Computed values

| Formula | Space group | Case | Method | Result | observed |
|---|---|---|---|---|---|
| (11-20) Al3Sb2As surface | P3m1 | 8.6 Å thin film | SCAN | electron affinity χ 4.16 eV | - |
| (111) face-centered cubic gold surface | - | 21.2 Å thin film | r2SCAN+D3(BJ) | work function φ 5.18 eV | work function 5.31 eV (fcc, (111) face) |